Compound  Space group  Theory  Remark  Formation enthalpy [eV/atom]
NiAgCu$_{2}$Al$_{6}$  P3m1  PBEsol  -  -0.2
Zr$_{4}$AuGe  P4/mcc  LDA  doubtful: it includes the strain energy of another functional's geometry  -0.6
Au$_{4}$Ag$_{2}$LiCd$_{2}$  Cm  r2SCAN  -  -0.2
MgLaRhSi$_{2}$  I$\bar{4}$m2  vdW-DF3-opt1  doubtful: it includes the strain energy of another functional's geometry  -0.8
Sb$_{6}$S$_{2}$Te$_{7}$  C2/m  GAM  doubtful: it includes the strain energy of another functional's geometry  0.0
Ge$_{3}$Se$_{2}$Te  P2$_{1}$/m  PBEsol  -  -0.1
In$_{4}$GaN$_{5}$  Imm2  SOGGA  doubtful: it includes the strain energy of another functional's geometry  -0.1
Sr$_{2}$Ag$_{6}$In  P$\bar{3}$m1  PET-MAD-S 1.6 (machine-learned potential)  -  -0.2
Cr3Pd  Pm-3n  LDA  doubtful: it includes the strain energy of another functional's geometry  0.2
HfZr$_{3}$V$_{3}$N$_{7}$  R3m  SG4  doubtful: it includes the strain energy of another functional's geometry  -1.5
SrPb$_{2}$Te$_{2}$Se  C2/m  LDA  doubtful: it includes the strain energy of another functional's geometry  -0.9
RbNbI$_{4}$Cl$_{2}$  P$\bar{1}$  LDA  -  -1.5